Li2CaHfF8 (I-4), Pb substituting for Li (site 2 of 2), 1 in 4 by r2SCAN+rVV10 → ΔE_sub 5.78 eV
LaAgCu (C2/m) by r2SCAN+SOC (remark: doubtful: it includes the strain energy of another functional's geometry) → ΔEf -0.23 eV per atom
NbV2Mo (P4/mmm), neutral Nb-on-Mo antisite, 32-atom cell, from the pure elements by GAM (remark: doubtful: it includes the strain energy of another functional's geometry) → formation energy 0.42 eV
Ag3NO3Se (R3c), Br_Se center, 1 out of 4 by PBEsol+D3(BJ) (remark: doubtful) → net spin magnetic moment per cell 0.000 μB, largest atomic spin magnetic moment 0.000 μB
CaNiSi2 (Cmcm), (001) surface, 5.8 Å film by mBEEF (remark: doubtful: it includes the strain energy of another functional's geometry) → surface energy per unit area 1.29 J m-2
CrNi2 (I4/mmm), (001) surface, 16.0 Å film by MVS → computed band-gap energy 0.00 eV
AgCu2O4 (P-1), Cd substituting for Cu (site 1 of 2), 12.5% Cd by LDA → D(E) averaged from about 0.4 eV below to about 0.4 eV above EF 0.391 states/eV per atom
YbIn3 (Pm-3m) by SevenNet-0 (machine-learned potential) → ΔEf -0.41 eV per atom
Mg3HfAu4 (P4/mmm), Cd substituting for Mg (site 1 of 2), 1 in 12 by HSE06 → ΔE_sub 0.69 eV
Al6As5Sb (R3), Sn_Sb center, 1 out of 4 by r2SCAN (remark: doubtful) → net spin magnetic moment per cell 0.449 μB, largest atomic spin magnetic moment 0.060 μB
Hf2Mn3Ge (P63/mmc) by PBEsol (remark: without LO-TO splitting) → highest Γ-point phonon frequency 304 cm⁻¹
Ti3Pt2Ga (P4/mmm), neutral v_Pt center, 24 atoms/cell by HSE06 → D(E) averaged from about 0.4 eV below to about 0.4 eV above EF 0.742 states/eV per atom
Y2RuFeSi2 (P-4m2) by HSE06 → D(E) averaged from about 0.4 eV below to about 0.4 eV above EF 0.482 states/eV per atom
ZnN6 (C2), C_N center (site 6 of 8), C doping level: 8.33% by HISS → computed E_LUMO − E_HOMO 3.369 eV, net spin magnetic moment per cell 1 μB, largest atomic spin magnetic moment 0.377 μB
Ti2InN (R3m), (11-20) surface, 6.1 Å film by LDA (remark: doubtful: it includes the strain energy of another functional's geometry) → surface energy per unit area 2.13 J m-2
(1 1 0)-oriented CrMnAl2 surface (P4mm), film 4.1 angstroms in thickness by r2SCAN+rVV10 (remark: doubtful) → vacuum work function 4.40 eV